Calculated properties

At the strained cells' levels (r2SCAN, without spin-orbit coupling) level, ilmenite-type ZnSnO$_{3}$ shows an electron deformation potential of 6.5 eV.
According to strained cells' levels (r2SCAN, without spin-orbit coupling), Cu2ZnSiTeSe3 (Cm) has an electron deformation potential of 5.8 eV.
At the strained cells' levels (r2SCAN, without spin-orbit coupling) level, HgAlSbTe (R3m) shows an electron deformation potential of 5.3 eV.
At the strained cells' levels (r2SCAN, without spin-orbit coupling) level, Al$_{2}$GeTe (I-42d, no. 122) shows an electron deformation potential of 1.8 eV.